Relaxed structures from a DFT study of the etch step (*O)SiCl3 + HF(g) → *OH + SiCl3F(g) (HF breaking the last Si-O back bond; once the site has reacted with 2 HCl) on α-cristobalite SiO2(101) with 4.9 Cl per nm²

They can include metastable forms, forms that only their symmetry keeps from distorting, and reference structures, such as a clean host or a free molecule. Many lattices were held, and may come from another functional. Learned potentials proposed many of the starting structures, and made any amorphous part.

A slab (10 Cl, 1 F, 11 H, 56 O and 32 Si atoms), relaxed in r2SCAN+rVV10 with the first 40 atoms held:
110
Lattice="12.8567 0 0 -2.0524 12.6918 0 0 0 25" pbc="T T F"
H 7.08 2.814 6
H 3.353 5.987 6
H -0.375 9.16 6
H 8.755 12.333 6
H 1.73 0.184 6.474
H 10.859 3.357 6.474
H 7.132 6.53 6.474
H 3.405 9.703 6.474
O 5.86 1.102 7.332
O 2.133 4.275 7.332
O 11.262 7.448 7.332
O 7.535 10.621 7.332
Si 6.589 2.542 7.355
Si 2.862 5.715 7.355
Si -0.866 8.888 7.355
Si 8.264 12.061 7.355
Si 2.254 0.295 7.843
O 9.267 0.518 7.774
Si 11.383 3.467 7.843
O 5.539 3.691 7.774
Si 7.656 6.64 7.843
O 1.812 6.864 7.774
Si 3.929 9.813 7.843
O 10.941 10.037 7.774
O 0 2.816 7.898
O 9.129 5.989 7.898
O 5.402 9.162 7.898
O 1.675 12.335 7.898
Si 5.232 0.017 8.345
O 2.383 1.84 8.29
Si 1.505 3.19 8.345
O 11.512 5.013 8.29
Si 10.634 6.363 8.345
O 7.785 8.186 8.29
Si 6.907 9.536 8.345
O 4.058 11.358 8.29
O 7.806 2.577 8.414
O 4.078 5.75 8.414
O 0.351 8.923 8.414
O 9.481 12.096 8.414
Si 5.376 4.893 8.842
Si 1.649 8.065 8.84
Si 10.78 11.238 8.843
Si 9.098 1.709 8.865
O 10.406 2.666 8.87
O 6.681 5.847 8.866
O 2.953 9.022 8.868
O -0.773 12.195 8.868
O 5.228 0.669 9.82
O 1.562 3.864 9.816
O 10.698 7.004 9.824
O 6.92 10.192 9.83
O 5.17 4.29 10.321
O 1.453 7.45 10.317
O 10.594 10.632 10.326
O 8.906 1.106 10.369
Si 4.748 0.361 11.327
O 0.471 2.047 11.275
Si 1.095 3.537 11.325
O 9.487 5.24 11.303
Si 10.201 6.684 11.324
O 5.823 8.318 11.267
Si 6.463 9.805 11.326
O 2.018 11.586 11.331
O 11.151 0.659 11.679
O 7.346 3.764 11.717
Si 9.662 1.272 11.796
O 3.688 1.455 11.847
Si 5.861 4.392 11.779
O 0.001 4.619 11.813
O 3.615 6.933 11.762
Si 2.134 7.58 11.775
O 9.136 7.809 11.764
O -0.113 10.1 11.801
Si -1.594 10.749 11.794
O 5.331 10.863 11.837
H 4.735 12.569 12.058
Si 12.628 0.973 12.249
O 9.75 2.827 12.205
O 2.281 9.13 12.205
O -1.44 12.294 12.244
O 6.046 0.468 12.3
O 2.338 3.625 12.349
Si 8.816 4.137 12.273
O 5.989 5.928 12.262
O 11.452 6.743 12.344
Si 5.112 7.27 12.264
Si 1.38 10.463 12.297
O 7.706 9.876 12.353
O 4.926 3.592 12.808
Si -0.135 5.875 12.83
O 1.199 6.782 12.815
Si 8.995 9.023 12.822
O 10.321 9.939 12.817
H 5.115 10.748 12.778
Si 3.579 2.723 12.851
O 8.896 0.465 12.98
H 6.466 1.469 13.456
Cl 12.57 1.75 14.112
F 6.823 2.023 14.144
Cl 5.049 8.063 14.132
Cl 8.727 4.85 14.154
Cl 1.378 11.124 14.208
Si 9.008 0.135 14.564
Cl 3.293 2.113 14.745
Cl -0.421 5.265 14.726
Cl 8.752 8.288 14.681
Cl 8.586 11.674 14.912
Cl 5.316 11.721 15.053
Cl 9.226 1.728 15.769

A slab (10 Cl, 1 F, 11 H, 56 O and 32 Si atoms), relaxed in r2SCAN+rVV10 with the first 40 atoms held:
110
Lattice="12.8567 0 0 -2.0524 12.6918 0 0 0 25" pbc="T T F"
H 7.08 2.814 6
H 3.353 5.987 6
H -0.375 9.16 6
H 8.755 12.333 6
H 1.73 0.184 6.474
H 10.859 3.357 6.474
H 7.132 6.53 6.474
H 3.405 9.703 6.474
O 5.86 1.102 7.332
O 2.133 4.275 7.332
O 11.262 7.448 7.332
O 7.535 10.621 7.332
Si 6.589 2.542 7.355
Si 2.862 5.715 7.355
Si -0.866 8.888 7.355
Si 8.264 12.061 7.355
Si 2.254 0.295 7.843
O 9.267 0.518 7.774
Si 11.383 3.467 7.843
O 5.539 3.691 7.774
Si 7.656 6.64 7.843
O 1.812 6.864 7.774
Si 3.929 9.813 7.843
O 10.941 10.037 7.774
O 0 2.816 7.898
O 9.129 5.989 7.898
O 5.402 9.162 7.898
O 1.675 12.335 7.898
Si 5.232 0.017 8.345
O 2.383 1.84 8.29
Si 1.505 3.19 8.345
O 11.512 5.013 8.29
Si 10.634 6.363 8.345
O 7.785 8.186 8.29
Si 6.907 9.536 8.345
O 4.058 11.358 8.29
O 7.806 2.577 8.414
O 4.078 5.75 8.414
O 0.351 8.923 8.414
O 9.481 12.096 8.414
Si 5.378 4.891 8.844
Si 1.65 8.065 8.84
Si 10.78 11.238 8.845
Si 9.102 1.714 8.853
O 10.406 2.673 8.865
O 6.68 5.848 8.867
O 2.954 9.02 8.868
O -0.774 12.194 8.868
O 5.221 0.68 9.813
O 1.546 3.826 9.833
O 10.699 7.001 9.827
O 6.911 10.183 9.838
O 8.912 1.095 10.333
O 5.19 4.285 10.329
O 1.459 7.447 10.318
O 10.589 10.636 10.332
Si 4.743 0.359 11.322
O 0.319 2.106 11.349
Si 1.055 3.542 11.343
Si 10.205 6.741 11.338
O 5.872 8.303 11.293
Si 6.479 9.805 11.343
O 1.966 11.601 11.291
O 9.421 5.335 11.363
O 11.052 0.588 11.818
Si 9.592 1.288 11.795
O 3.684 1.458 11.836
O 7.35 3.744 11.782
Si 5.863 4.378 11.796
O 0.014 4.687 11.8
O 3.628 6.959 11.763
Si 2.144 7.604 11.772
O 9.186 7.913 11.761
O -0.138 10.112 11.822
Si -1.602 10.798 11.798
O 5.336 10.825 11.906
H 4.608 12.37 12.002
O 9.807 2.874 12.067
O 2.279 9.159 12.178
O -1.44 12.353 12.201
O 6.039 0.383 12.29
Si 12.541 0.975 12.307
Si 8.842 4.142 12.273
O 5.983 5.912 12.284
Si 5.125 7.269 12.279
Si 1.366 10.482 12.279
O 2.312 3.598 12.359
O 11.454 6.783 12.361
O 7.707 9.926 12.383
Si 3.567 2.71 12.85
O 4.927 3.572 12.826
Si -0.123 5.921 12.835
O 1.21 6.829 12.83
Si 9.011 9.097 12.842
O 8.69 0.616 12.949
O 10.301 10.06 12.868
H 5.363 10.869 12.876
H 7.762 0.899 12.991
Cl 12.509 1.646 14.213
Cl 8.795 4.681 14.22
Cl 5.055 8.042 14.154
Cl 1.383 11.142 14.193
Cl 3.275 2.102 14.748
Cl -0.395 5.277 14.724
Cl 8.767 8.345 14.695
Cl 4.927 11.541 15.239
Cl 8.228 11.834 15.577
F 8.367 1.373 15.78
Si 6.441 12.541 16.149
Cl 6.223 12.369 18.143

A slab (10 Cl, 1 F, 11 H, 56 O and 32 Si atoms), relaxed in r2SCAN+rVV10 with the first 40 atoms held:
110
Lattice="12.8567 0 0 -2.0524 12.6918 0 0 0 25" pbc="T T F"
H 7.08 2.814 6
H 3.353 5.987 6
H -0.375 9.16 6
H 8.755 12.333 6
H 1.73 0.184 6.474
H 10.859 3.357 6.474
H 7.132 6.53 6.474
H 3.405 9.703 6.474
O 5.86 1.102 7.332
O 2.133 4.275 7.332
O 11.262 7.448 7.332
O 7.535 10.621 7.332
Si 6.589 2.542 7.355
Si 2.862 5.715 7.355
Si -0.866 8.888 7.355
Si 8.264 12.061 7.355
Si 2.254 0.295 7.843
O 9.267 0.518 7.774
Si 11.383 3.467 7.843
O 5.539 3.691 7.774
Si 7.656 6.64 7.843
O 1.812 6.864 7.774
Si 3.929 9.813 7.843
O 10.941 10.037 7.774
O 0 2.816 7.898
O 9.129 5.989 7.898
O 5.402 9.162 7.898
O 1.675 12.335 7.898
Si 5.232 0.017 8.345
O 2.383 1.84 8.29
Si 1.505 3.19 8.345
O 11.512 5.013 8.29
Si 10.634 6.363 8.345
O 7.785 8.186 8.29
Si 6.907 9.536 8.345
O 4.058 11.358 8.29
O 7.806 2.577 8.414
O 4.078 5.75 8.414
O 0.351 8.923 8.414
O 9.481 12.096 8.414
Si 5.376 4.893 8.842
Si 1.65 8.065 8.839
Si 10.781 11.238 8.843
Si 9.098 1.709 8.865
O 10.406 2.665 8.87
O 6.681 5.848 8.866
O 2.954 9.021 8.868
O -0.773 12.195 8.868
O 5.23 0.67 9.82
O 1.561 3.865 9.816
O 10.7 7.006 9.823
O 6.92 10.192 9.829
O 5.17 4.294 10.322
O 1.451 7.448 10.315
O 10.595 10.634 10.327
O 8.905 1.107 10.369
Si 4.743 0.373 11.327
O 0.462 2.061 11.282
Si 1.089 3.548 11.324
O 9.473 5.256 11.303
Si 10.196 6.697 11.323
O 5.813 8.325 11.271
Si 6.454 9.812 11.323
O 2.009 11.6 11.338
O 11.146 0.662 11.685
O 7.342 3.77 11.726
Si 9.659 1.28 11.796
O 3.68 1.471 11.835
Si 5.857 4.399 11.782
O -0.002 4.637 11.805
O 3.609 6.933 11.765
Si 2.13 7.586 11.773
O 9.135 7.83 11.754
O -0.117 10.105 11.809
Si -1.597 10.757 11.796
O 5.318 10.874 11.818
H 4.734 12.605 12.067
O 9.752 2.839 12.195
O 2.283 9.14 12.189
O -1.439 12.304 12.238
O 6.035 0.489 12.307
Si 12.623 0.98 12.253
Si 8.814 4.146 12.273
O 5.984 5.935 12.267
O 11.44 6.752 12.349
Si 5.104 7.276 12.267
Si 1.379 10.468 12.297
O 2.33 3.639 12.351
O 7.694 9.888 12.353
H 5.069 10.743 12.748
Si 3.57 2.734 12.847
O 4.918 3.602 12.81
Si -0.141 5.887 12.829
O 1.189 6.801 12.816
Si 8.987 9.037 12.818
O 10.311 9.958 12.82
O 8.886 0.482 12.981
H 6.453 1.49 13.466
Cl 12.566 1.751 14.118
Cl 5.033 8.074 14.133
F 6.812 2.042 14.155
Cl 8.734 4.854 14.156
Cl 1.391 11.114 14.215
Si 8.998 0.143 14.564
Cl 3.282 2.111 14.736
Cl -0.419 5.269 14.724
Cl 8.742 8.296 14.674
Cl 8.576 11.68 14.906
Cl 5.306 11.731 15.05
Cl 9.217 1.731 15.777

A slab (10 Cl, 1 F, 11 H, 56 O and 32 Si atoms), relaxed in r2SCAN+rVV10 with the first 40 atoms held:
110
Lattice="12.8567 0 0 -2.0524 12.6918 0 0 0 25" pbc="T T F"
H 7.08 2.814 6
H 3.353 5.987 6
H -0.375 9.16 6
H 8.755 12.333 6
H 1.73 0.184 6.474
H 10.859 3.357 6.474
H 7.132 6.53 6.474
H 3.405 9.703 6.474
O 5.86 1.102 7.332
O 2.133 4.275 7.332
O 11.262 7.448 7.332
O 7.535 10.621 7.332
Si 6.589 2.542 7.355
Si 2.862 5.715 7.355
Si -0.866 8.888 7.355
Si 8.264 12.061 7.355
Si 2.254 0.295 7.843
O 9.267 0.518 7.774
Si 11.383 3.467 7.843
O 5.539 3.691 7.774
Si 7.656 6.64 7.843
O 1.812 6.864 7.774
Si 3.929 9.813 7.843
O 10.941 10.037 7.774
O 0 2.816 7.898
O 9.129 5.989 7.898
O 5.402 9.162 7.898
O 1.675 12.335 7.898
Si 5.232 0.017 8.345
O 2.383 1.84 8.29
Si 1.505 3.19 8.345
O 11.512 5.013 8.29
Si 10.634 6.363 8.345
O 7.785 8.186 8.29
Si 6.907 9.536 8.345
O 4.058 11.358 8.29
O 7.806 2.577 8.414
O 4.078 5.75 8.414
O 0.351 8.923 8.414
O 9.481 12.096 8.414
Si 5.375 4.896 8.839
Si 1.648 8.065 8.839
Si 10.78 11.238 8.843
Si 9.097 1.71 8.866
O 10.406 2.662 8.874
O 6.681 5.847 8.865
O 2.953 9.022 8.866
O -0.773 12.194 8.865
O 5.267 0.628 9.845
O 1.55 3.886 9.806
O 10.679 7.025 9.817
O 7.005 10.143 9.831
O 5.149 4.309 10.319
O 1.437 7.458 10.315
O 10.579 10.649 10.329
O 8.879 1.098 10.375
H 5.644 11.988 10.922
Si 4.671 0.444 11.339
O 0.391 2.16 11.3
Si 1.037 3.64 11.315
O 9.357 5.373 11.314
Si 10.118 6.794 11.312
Si 6.388 9.973 11.313
O 5.541 8.61 11.421
O 1.825 11.728 11.368
O 5.388 11.249 11.496
O 11.106 0.732 11.707
O 3.707 1.684 11.704
O -0.04 4.766 11.742
O 9.086 7.976 11.693
Si 9.623 1.355 11.813
O 7.271 3.856 11.776
Si 5.809 4.535 11.778
Si 2.065 7.664 11.788
Si -1.656 10.822 11.811
O 3.527 6.983 11.852
O -0.199 10.13 11.885
O 9.701 2.933 12.123
O 5.972 6.11 12.121
O 2.235 9.236 12.129
O -1.466 12.382 12.196
Si 12.588 1.052 12.262
Si 8.755 4.231 12.281
Si 5.013 7.389 12.334
Si 1.301 10.536 12.323
O 5.858 0.478 12.449
O 2.255 3.741 12.365
O 11.339 6.826 12.367
O 7.581 9.99 12.396
H 4.412 12.402 12.463
Si 3.541 2.87 12.804
O 4.83 3.831 12.839
Si -0.217 5.978 12.811
O 1.077 6.942 12.832
Si 8.898 9.14 12.806
O 10.2 10.09 12.835
O 8.852 0.596 13.015
H 6.344 1.554 13.53
Cl 12.547 1.781 14.142
F 6.73 2.158 14.155
Cl 8.729 4.888 14.181
Cl 4.996 7.947 14.274
Cl 1.365 11.113 14.258
Si 8.946 0.217 14.594
Cl 3.283 2.104 14.644
Cl 8.672 8.332 14.634
Cl -0.469 5.283 14.682
Cl 8.525 11.755 14.94
Cl 5.258 11.81 15.05
Cl 9.162 1.807 15.807

A slab (10 Cl, 1 F, 11 H, 56 O and 32 Si atoms), relaxed in r2SCAN+rVV10 with the first 40 atoms held:
110
Lattice="12.8567 0 0 -2.0524 12.6918 0 0 0 25" pbc="T T F"
H 7.08 2.814 6
H 3.353 5.987 6
H -0.375 9.16 6
H 8.755 12.333 6
H 1.73 0.184 6.474
H 10.859 3.357 6.474
H 7.132 6.53 6.474
H 3.405 9.703 6.474
O 5.86 1.102 7.332
O 2.133 4.275 7.332
O 11.262 7.448 7.332
O 7.535 10.621 7.332
Si 6.589 2.542 7.355
Si 2.862 5.715 7.355
Si -0.866 8.888 7.355
Si 8.264 12.061 7.355
Si 2.254 0.295 7.843
O 9.267 0.518 7.774
Si 11.383 3.467 7.843
O 5.539 3.691 7.774
Si 7.656 6.64 7.843
O 1.812 6.864 7.774
Si 3.929 9.813 7.843
O 10.941 10.037 7.774
O 0 2.816 7.898
O 9.129 5.989 7.898
O 5.402 9.162 7.898
O 1.675 12.335 7.898
Si 5.232 0.017 8.345
O 2.383 1.84 8.29
Si 1.505 3.19 8.345
O 11.512 5.013 8.29
Si 10.634 6.363 8.345
O 7.785 8.186 8.29
Si 6.907 9.536 8.345
O 4.058 11.358 8.29
O 7.806 2.577 8.414
O 4.078 5.75 8.414
O 0.351 8.923 8.414
O 9.481 12.096 8.414
Si 5.377 4.891 8.842
Si 1.65 8.066 8.839
Si 10.78 11.239 8.841
Si 9.1 1.714 8.86
O 10.407 2.67 8.87
O 6.681 5.847 8.868
O 2.956 9.018 8.867
O -0.774 12.195 8.867
O 5.229 0.668 9.82
O 1.556 3.854 9.821
O 10.663 7.012 9.828
O 6.956 10.168 9.828
O 5.184 4.274 10.319
O 1.444 7.458 10.317
O 10.588 10.632 10.323
O 8.907 1.139 10.37
Si 4.725 0.409 11.333
O 0.341 2.118 11.295
Si 1.051 3.57 11.326
O 9.441 5.298 11.342
Si 10.167 6.748 11.339
O 5.819 8.343 11.338
Si 6.419 9.849 11.312
O 1.986 11.633 11.369
O 5.248 10.923 11.621
O 11.08 0.645 11.803
Si 9.602 1.285 11.825
O 3.607 1.495 11.773
O 7.325 3.767 11.808
Si 5.831 4.388 11.794
O -0.012 4.702 11.773
O 3.598 6.956 11.761
Si 2.122 7.615 11.774
O 9.122 7.89 11.796
O -0.143 10.123 11.825
Si -1.612 10.798 11.79
H 6.809 0.264 12.056
O 2.272 9.171 12.183
O -1.441 12.355 12.184
Si 12.584 1.004 12.283
O 9.717 2.843 12.263
Si 8.805 4.17 12.296
O 5.966 5.928 12.255
Si 5.09 7.273 12.291
Si 1.356 10.492 12.31
O 5.957 0.612 12.352
O 2.28 3.637 12.371
O 11.42 6.795 12.356
O 7.644 9.976 12.366
H 4.878 10.883 12.515
Si 3.533 2.72 12.828
O 4.885 3.596 12.819
Si -0.152 5.931 12.818
O 1.175 6.847 12.825
Si 8.944 9.131 12.827
O 10.26 10.062 12.831
O 8.701 0.482 12.914
Cl -0.259 1.723 14.164
Cl 8.756 4.934 14.187
Cl 4.994 7.957 14.195
Cl 1.335 11.096 14.24
Si 8.432 0.221 14.491
Cl 3.277 2.072 14.715
Cl -0.429 5.27 14.7
Cl 8.677 8.476 14.715
Cl 5.066 11.376 14.733
Cl 7.603 1.856 15.322
Cl 8.082 12.383 15.42
H 10.112 3.626 15.574
F 10.53 3.111 16.224

A slab (10 Cl, 1 F, 11 H, 56 O and 32 Si atoms), relaxed in r2SCAN+rVV10 with the first 40 atoms held:
110
Lattice="12.8567 0 0 -2.0524 12.6918 0 0 0 25" pbc="T T F"
H 7.08 2.814 6
H 3.353 5.987 6
H -0.375 9.16 6
H 8.755 12.333 6
H 1.73 0.184 6.474
H 10.859 3.357 6.474
H 7.132 6.53 6.474
H 3.405 9.703 6.474
O 5.86 1.102 7.332
O 2.133 4.275 7.332
O 11.262 7.448 7.332
O 7.535 10.621 7.332
Si 6.589 2.542 7.355
Si 2.862 5.715 7.355
Si -0.866 8.888 7.355
Si 8.264 12.061 7.355
Si 2.254 0.295 7.843
O 9.267 0.518 7.774
Si 11.383 3.467 7.843
O 5.539 3.691 7.774
Si 7.656 6.64 7.843
O 1.812 6.864 7.774
Si 3.929 9.813 7.843
O 10.941 10.037 7.774
O 0 2.816 7.898
O 9.129 5.989 7.898
O 5.402 9.162 7.898
O 1.675 12.335 7.898
Si 5.232 0.017 8.345
O 2.383 1.84 8.29
Si 1.505 3.19 8.345
O 11.512 5.013 8.29
Si 10.634 6.363 8.345
O 7.785 8.186 8.29
Si 6.907 9.536 8.345
O 4.058 11.358 8.29
O 7.806 2.577 8.414
O 4.078 5.75 8.414
O 0.351 8.923 8.414
O 9.481 12.096 8.414
Si 5.376 4.891 8.843
Si 1.649 8.066 8.839
Si 10.781 11.239 8.843
Si 9.1 1.713 8.856
O 10.407 2.669 8.87
O 6.681 5.845 8.868
O 2.954 9.019 8.868
O -0.774 12.196 8.867
O 5.241 0.661 9.825
O 1.549 3.859 9.819
O 10.676 7.01 9.826
O 6.945 10.17 9.83
O 5.178 4.277 10.322
O 1.442 7.454 10.316
O 10.594 10.642 10.329
O 8.9 1.123 10.358
Si 4.74 0.389 11.336
O 0.38 2.094 11.293
Si 1.056 3.562 11.324
O 9.453 5.276 11.319
Si 10.172 6.726 11.331
O 5.821 8.316 11.306
Si 6.419 9.824 11.313
O 2.002 11.614 11.358
O 5.25 10.888 11.669
O 11.093 0.646 11.761
Si 9.611 1.279 11.801
O 3.61 1.47 11.774
O 7.333 3.759 11.782
Si 5.843 4.38 11.791
O -0.018 4.671 11.795
O 3.596 6.943 11.762
Si 2.12 7.6 11.775
O 9.121 7.867 11.774
O -0.139 10.127 11.837
Si -1.614 10.788 11.803
H 6.809 0.243 12.15
O 9.722 2.832 12.232
O 2.267 9.153 12.193
O -1.454 12.34 12.23
Si 12.583 0.998 12.276
Si 8.811 4.162 12.292
O 5.958 5.914 12.274
Si 5.09 7.266 12.282
Si 1.366 10.485 12.311
O 5.944 0.606 12.384
O 2.301 3.639 12.352
O 11.421 6.778 12.354
O 7.644 9.935 12.368
H 4.915 10.838 12.577
Si 3.545 2.715 12.799
O 4.907 3.566 12.816
Si -0.157 5.914 12.827
O 1.175 6.822 12.821
Si 8.947 9.091 12.822
O 10.263 10.024 12.828
O 8.738 0.462 12.906
Cl 12.552 1.763 14.146
Cl 8.754 4.897 14.17
Cl 5.002 8.002 14.168
Cl 1.376 11.11 14.237
Si 8.69 0.093 14.485
Cl 3.224 2.093 14.705
Cl -0.432 5.282 14.718
Cl 8.697 8.39 14.695
Cl 5.137 11.46 14.808
Cl 8.368 11.933 15.076
Cl 8.334 1.749 15.568
H 4.854 0.898 15.867
F 5.145 0.489 16.647

A slab (7 Cl, 11 H, 56 O and 31 Si atoms), relaxed in r2SCAN+rVV10 with the first 40 atoms held:
105
Lattice="12.8567 0 0 -2.0524 12.6918 0 0 0 25" pbc="T T F"
H 7.08 2.814 6
H 3.353 5.987 6
H -0.375 9.16 6
H 8.755 12.333 6
H 1.73 0.184 6.474
H 10.859 3.357 6.474
H 7.132 6.53 6.474
H 3.405 9.703 6.474
O 5.86 1.102 7.332
O 2.133 4.275 7.332
O 11.262 7.448 7.332
O 7.535 10.621 7.332
Si 6.589 2.542 7.355
Si 2.862 5.715 7.355
Si -0.866 8.888 7.355
Si 8.264 12.061 7.355
Si 2.254 0.295 7.843
O 9.267 0.518 7.774
Si 11.383 3.467 7.843
O 5.539 3.691 7.774
Si 7.656 6.64 7.843
O 1.812 6.864 7.774
Si 3.929 9.813 7.843
O 10.941 10.037 7.774
O 0 2.816 7.898
O 9.129 5.989 7.898
O 5.402 9.162 7.898
O 1.675 12.335 7.898
Si 5.232 0.017 8.345
O 2.383 1.84 8.29
Si 1.505 3.19 8.345
O 11.512 5.013 8.29
Si 10.634 6.363 8.345
O 7.785 8.186 8.29
Si 6.907 9.536 8.345
O 4.058 11.358 8.29
O 7.806 2.577 8.414
O 4.078 5.75 8.414
O 0.351 8.923 8.414
O 9.481 12.096 8.414
Si 9.105 1.719 8.843
Si 5.378 4.895 8.839
Si 1.649 8.065 8.838
Si 10.78 11.238 8.845
O 10.408 2.675 8.865
O 6.684 5.845 8.868
O 2.952 9.019 8.868
O -0.773 12.195 8.866
O 5.28 0.64 9.85
O 1.507 3.804 9.843
O 10.659 6.987 9.837
O 6.952 10.153 9.833
O 8.898 1.118 10.32
O 5.166 4.294 10.318
O 1.429 7.443 10.308
O 10.601 10.637 10.33
Si 4.635 0.438 11.308
Si 0.934 3.591 11.336
Si 10.113 6.782 11.341
O 5.7 8.406 11.308
Si 6.365 9.887 11.32
O 0.151 2.18 11.399
O 9.331 5.369 11.402
O 1.853 11.693 11.357
O 3.544 1.606 11.605
O -0.074 4.79 11.719
O 9.098 7.974 11.722
O 5.226 10.949 11.718
Si 9.488 1.309 11.813
Si 5.785 4.443 11.802
O 3.54 6.96 11.819
Si 2.074 7.633 11.776
Si -1.666 10.841 11.821
O 10.937 0.602 11.926
O 7.258 3.778 11.851
O -0.202 10.164 11.943
O 9.691 2.887 12.137
O 2.226 9.202 12.125
O 5.924 5.985 12.25
H 5.565 11.744 12.162
O -1.519 12.411 12.179
Si 8.753 4.182 12.323
Si 5.038 7.331 12.303
Si 1.325 10.516 12.318
Si 12.44 1.01 12.355
O 2.156 3.652 12.398
O 11.342 6.839 12.39
O 7.587 9.982 12.38
O 5.785 0.587 12.469
Si 3.454 2.763 12.741
O 8.462 0.599 12.844
H 7.529 0.876 12.752
O 4.787 3.662 12.798
Si -0.218 5.978 12.811
O 1.097 6.911 12.833
Si 8.898 9.156 12.811
O 10.187 10.125 12.853
H 5.474 0.355 13.355
Cl 4.989 8.041 14.197
Cl 12.457 1.608 14.285
Cl 8.72 4.743 14.264
Cl 1.476 11.112 14.254
Cl 3.261 1.945 14.583
Cl -0.455 5.243 14.671
Cl 8.672 8.397 14.665

A slab (7 Cl, 11 H, 56 O and 31 Si atoms), relaxed in r2SCAN+rVV10 with the first 40 atoms held:
105
Lattice="12.8567 0 0 -2.0524 12.6918 0 0 0 25" pbc="T T F"
H 7.08 2.814 6
H 3.353 5.987 6
H -0.375 9.16 6
H 8.755 12.333 6
H 1.73 0.184 6.474
H 10.859 3.357 6.474
H 7.132 6.53 6.474
H 3.405 9.703 6.474
O 5.86 1.102 7.332
O 2.133 4.275 7.332
O 11.262 7.448 7.332
O 7.535 10.621 7.332
Si 6.589 2.542 7.355
Si 2.862 5.715 7.355
Si -0.866 8.888 7.355
Si 8.264 12.061 7.355
Si 2.254 0.294 7.843
O 9.266 0.518 7.774
Si 11.383 3.467 7.843
O 5.539 3.691 7.774
Si 7.656 6.64 7.843
O 1.812 6.864 7.774
Si 3.929 9.813 7.843
O 10.942 10.037 7.774
O 0 2.816 7.898
O 9.129 5.989 7.898
O 5.402 9.162 7.898
O 1.675 12.335 7.898
Si 5.232 0.017 8.345
O 2.383 1.84 8.29
Si 1.505 3.19 8.345
O 11.512 5.013 8.29
Si 10.634 6.363 8.345
O 7.785 8.186 8.29
Si 6.907 9.536 8.345
O 4.058 11.358 8.29
O 7.806 2.577 8.414
O 4.078 5.75 8.414
O 0.351 8.923 8.414
O 9.48 12.096 8.414
Si 9.102 1.717 8.846
Si 5.378 4.892 8.844
Si 1.65 8.066 8.841
Si 10.781 11.24 8.841
O 10.407 2.673 8.867
O 6.68 5.85 8.868
O 2.956 9.023 8.873
O -0.772 12.195 8.868
O 5.272 0.649 9.835
O 1.527 3.818 9.835
O 10.662 6.98 9.84
O 6.939 10.153 9.839
O 8.891 1.108 10.321
O 5.174 4.29 10.324
O 1.45 7.462 10.322
O 10.598 10.632 10.322
Si 0.993 3.577 11.339
Si 6.45 9.835 11.343
Si 4.762 0.487 11.363
O 0.229 2.155 11.38
O 9.411 5.292 11.401
Si 10.15 6.727 11.35
O 5.761 8.374 11.356
O 2.141 11.656 11.477
O 3.556 1.533 11.678
O -0.031 4.76 11.74
O 11.006 0.586 11.794
Si 9.533 1.258 11.798
O 7.288 3.762 11.822
Si 5.805 4.401 11.808
O 3.58 6.953 11.806
Si 2.111 7.626 11.787
O 9.113 7.893 11.765
O -0.089 10.215 11.784
Si -1.589 10.821 11.781
H 4.447 10.782 11.828
O 5.394 10.962 11.854
O 9.689 2.816 12.203
O 2.294 9.189 12.168
O -1.479 12.38 12.182
Si 12.483 0.986 12.311
Si 8.776 4.136 12.332
O 5.952 5.944 12.272
Si 5.072 7.284 12.33
O 7.705 9.984 12.348
Si 1.395 10.522 12.344
O 2.219 3.64 12.385
O 11.391 6.815 12.382
O 5.856 0.801 12.478
H 6.828 0.78 12.47
H 6.267 12.31 12.743
Si 3.487 2.72 12.788
O 4.817 3.63 12.81
Si -0.173 5.954 12.822
O 1.139 6.894 12.839
Si 8.993 9.12 12.813
O 10.325 10.03 12.822
O 8.541 0.559 12.868
Cl 12.41 1.581 14.24
Cl 5.004 8.009 14.217
Cl 8.724 4.755 14.254
Cl 1.315 11.032 14.294
Cl 3.219 1.99 14.645
Cl -0.419 5.24 14.687
Cl 8.721 8.445 14.691
